compound & symmetry & method & energy of mixing from Mg5ZnO6 and Cd5ZnO6 in the P-4m2 structure [meV/atom] \\
\hline
magnesium cadmium zinc oxide Mg2Cd3ZnO6 & C2 & PBEsol+D3(BJ)+U & -1.193 \\